Calculated properties

Calculations on electron-impact ion-pair formation from gas-phase OsS2 giving OsS⁺ and S⁻ with B2GP-PLYP-D3(BJ)//ωB97X-D3(BJ) (remark: not checked against measurements; a ground state's spin is unsure) yield a thermochemical threshold E_th(0 K) of 11.52 eV.

Calculations on hydrogen interstitial (H_i) in amorphous InGaZnO4 with HSE06 (relaxed in HSE06) (remark: a learned potential made the glass; not checked against measurements; the RPA puts such levels lower in energy; some of its traps are shallow in r2SCAN, and may ionise in a larger cell) yield a standard deviation of the (+1/-1) charge transition level over sites of 0.21 eV and a site-to-site variation (standard deviation) of the +1/-1 level, after any energetically favorable hop at each charge of 0.20 eV.

With optB88-vdW//rev-vdW-DF2, we obtain for the reaction TiF4* + AlI2* → AlFI2* + TiF3* on the Al-terminated Al3Ti(110) surface (remark: the same calculation in rev-vdW-DF2 missed its lab check) an E_a relative to separately adsorbed reactants of 0.64 eV.

With ωB97M-V//ωB97X-D3(BJ), we obtain for the gas-phase dissociative electron attachment e⁻ + Hf(NH2)3(NMe2) → Hf(NH2)3⁻ + NMe2 (remark: not checked against measurements) a thermochemical threshold E_th(0 K) of 3.87 eV.

Calculations on an O atom (bonded to 2 In and 3 Zn; 3.35 Å from the defect) at an O vacancy (charge +2; the missing O was bonded to 3 In and 2 Zn; nearest metals Zn at 2.2 Å, In at 2.4 Å, In at 2.4 Å, Zn at 2.4 Å and In at 2.6 Å) in a-InZnO (In:Zn = 1:2) with DFT-r2SCAN (remark: such values missed their lab check; a learned potential made the glass) yield a ¹⁷O quadrupolar coupling constant C_Q of 2.10 MHz and a η_Q of 0.60.

Calculations on the reaction N2H4 → NHNH2* + H* (dissociative adsorption) on adsorbate-free Ru(0001) (1.01 nm² simulation cell) with r²SCAN+rVV10 yield a QTAIM (Bader) charge of the reacting Ru atom at the transition state of 0.19 e, a QTAIM (Bader) charge of the reacting N atom at the transition state of -0.71 e and a QTAIM (Bader) charge of the reacting H atom at the transition state of 0.06 e.

With DFT-HSE06, we obtain for an In atom (bonded to 4 As at 2.64 to 2.66 Å; 6.6 Å into the InAs from the interface) in a stack of HfO2 on In-terminated InAs(001) (remark: one small model of the interface) a ground-state intrinsic atomic orbital charge q_IAO of In of 0.26 e.

Calculations on Al2CuMg (Cmcm, orthorhombic) (orientation-averaged, single crystal, diffuse surface scattering (p = 0)) with r²SCAN + a Boltzmann size-effect model (remark: not checked against measurements; its bulk resistivity comes from a calculation that missed its lab check) yield a line resistivity at 295 K (5 nm CD, aspect ratio 1) of 32.1 μΩ-cm, a line resistivity at 295 K (10 nm CD, aspect ratio 1) of 19.4 μΩ-cm, a line resistivity at 295 K (20 nm CD, aspect ratio 1) of 12.8 μΩ-cm and a line resistivity at 295 K (50 nm CD, aspect ratio 1) of 8.89 μΩ-cm.

With DFT-r2SCAN, we obtain for interstitial W in Si2ON2 (Cmc21) (remark: this charge state isn't settled) a W–O nearest-neighbour bond length for charge +3 of 2.14 Å.

Calculations on an O atom (bonded to 3 Ga; 3.62 Å from the defect) (the higher in coupling of 2 such) at an O vacancy holding one H (charge -1; as H on metal; the missing O was bonded to 3 Ga; nearest metals Ga at 1.7 Å, Ga at 1.8 Å, Ga at 2.5 Å, Ga at 3.0 Å and Ga at 3.7 Å) in Ga2O3 (amorphous) with LAK on r²SCAN geometries (remark: such values missed their lab check; a learned potential made the glass; metals trap two of the electrons, and in HSE06 such forms are almost never as stable as charge +1; the sign means little, as η is near 1) yield a ¹⁷O quadrupolar coupling constant C_Q of 3.19 MHz.

With binary-encounter-Bethe (BEB) theory on Hartree-Fock orbitals with an ωB97M-V threshold, we obtain for gaseous Rh(MeCp)(C2H4)2 (name: bis(ethylene)(methylcyclopentadienyl)rhodium) (remark: not checked against measurements; Hartree-Fock's electronic state may differ from DFT's) a maximum total electron-impact ionization cross section of 29.3 Å² and an electron kinetic energy at the ionisation cross-section peak (E_peak) of 75 eV.

With harmonic transition-state theory on optB88-vdW//rev-vdW-DF2, we obtain for H loss from cyclo[C(CHCH2)CHCHCHCH]* to the surface, giving cyclo[C(CHCH)CHCHCHCH]* + H*, on Rh(211) (remark: the same calculation in rev-vdW-DF2 missed its lab check on barriers) a log10 k_fwd (s⁻¹) at 200 °C of 5.2, a log10 k_fwd (s⁻¹) at 300 °C of 6.5, a log10 k_fwd (s⁻¹) at 400 °C of 7.5 and a log10 k_b (s⁻¹ per site, unit coverages) at 300 °C of 8.7.